We ran r2SCAN+rVV10 on the band of the antisymmetric Si-C stretch of CH3 bonded to Si (mixed with the skeletal bend at Si bonded to two C and two O; rock of CH3 bonded to Si; one mode per cell) at the reacting site after the step O-H* + SiMe3(OMe) → O-SiMe2(OMe)* + CH4 on amorphous SiO2 with 4.1 OH per nm² (1.5 nm² cell) (remark: not checked against measurements; one small patch, and a learned potential made the glass; the product may have lower forms) and found that its surface-normal component of the infrared intensity per cell is 3.4 km/mol.